First-principles data

CrCu3 in No. 59 (biaxial ε∥ = +1%, (001) plane) was studied in PBEsol, where its cell parameter a equals 4.232 Å, its lattice parameter b equals 5.288 Å, its length of lattice vector c equals 4.380 Å, its D_calc equals 8.223 g/cm3, its avg. NN distance rNN equals 2.520 Å and its shortest Cu nearest-neighbour distance equals 2.511 Å.
Experiment gives FePt (tetraferroplatinum, tetragonal, P4/mmm) a density of 15.16 g/cm³. iron platinum (FePt) in No. 166 was studied in PBEsol, where its cell parameter a equals 2.686 Å, its length of lattice vector c equals 12.97 Å, its D_calc equals 15.42 g/cm3 and its avg. NN distance rNN equals 2.661 Å.
When YAlO3 (perovskite, Pnma) is measured, a = 3.68 Å (cubic or pseudocubic cell, on the paper's own axes). When unstrained YAlO3 (Pnma) is measured, the density is 5.37 g/cm³ (298 K, Ce-activated). orthorhombic yttrium orthoaluminate (biaxial ε∥ = +1%, (100) plane) was studied in r²SCAN, where its cell parameter a equals 5.279 Å, its lattice parameter b equals 7.450 Å, its length of lattice vector c equals 5.232 Å, its D_calc equals 5.291 g/cm3, its avg. NN distance rNN equals 1.982 Å and its shortest O nearest-neighbour distance equals 1.910 Å.
Cd2ZnSSe2 in No. 36 (ε_[100] = -1.2%, uniaxial) was studied in HSE06, where its cell parameter a equals 12.45 Å, its lattice parameter b equals 7.264 Å, its length of lattice vector c equals 6.784 Å, its D_calc equals 5.199 g/cm3, its avg. NN distance rNN equals 2.459 Å and its shortest Se nearest-neighbour distance equals 2.469 Å.
Sc2Pt11AuIn2 in No. 139 was studied in PBEsol, where its cell parameter a equals 5.650 Å, its length of lattice vector c equals 15.84 Å, its D_calc equals 17.48 g/cm3 and its avg. NN distance rNN equals 2.800 Å.
Within HSE06+D3, C6HF2N3O6 in C2 (at 1.5 GPa) is found to have a cell parameter a of 9.365 Å, a lattice parameter b of 7.802 Å, a length of lattice vector c of 5.720 Å, a D_calc of 2.001 g/cm3, an avg. NN distance rNN of 1.250 Å and an average first-shell bond length around the F site of 1.313 Å.
ScFe2Ga4 in No. 139 (pressure: 8 GPa) was studied in PBEsol, where its cell parameter a equals 6.186 Å, its length of lattice vector c equals 4.883 Å, its D_calc equals 7.740 g/cm3 and its avg. NN distance rNN equals 2.486 Å.
Within r²SCAN, InGa4N5 in No. 8 is found to have a cell parameter a of 10.79 Å, a lattice parameter b of 3.247 Å, a length of lattice vector c of 7.985 Å, a D_calc of 6.318 g/cm3, an avg. NN distance rNN of 1.966 Å and a cell angle beta (conventional cell) of 119.4 deg.